{"formula": "an O vacancy in amorphous In-Sn oxide (In:Sn = 5:1)", "xc": "r2SCAN", "remark": "a learned potential made the glass; probably too shallow; leaves out levels buried in the valence band; some of its traps are shallow in r2SCAN, and may ionise in a larger cell", "standard deviation over sites of the filled Kohn-Sham defect level (charge 0) [eV]": 0.18}